Computed values

Compound & Space group & Theory & Calculated band gap [eV] \\
\hline
CsAuI$_{2}$Br & I4/mmm & HSE06 & 0.76 \\